First-principles data

At the PBEsol level, AgZn2AlS2O2 (Fmm2) shows a bulk elastic modulus of 93 GPa. At the HSE06 level, Sn2ZnN (P63/mmc) (at the lattice parameters of Ti2ZnN) shows a lowest zone-center optical phonon frequency (negative if imaginary) of -76.83 cm^-1. According to optB86b-vdW, NbWMo4 (P3m1) has a calculated energy band gap of 0.00 eV. According to r²SCAN, MgLa2 (Cmcm) has a lowest zone-center optical phonon frequency (negative if imaginary) of 25.09 cm^-1.